{"compound": "orthorhombic perovskite calcium titanium trioxide", "method": "r²SCAN", "remark": "without LO-TO splitting", "highest Γ-point phonon frequency [cm⁻¹]": 813}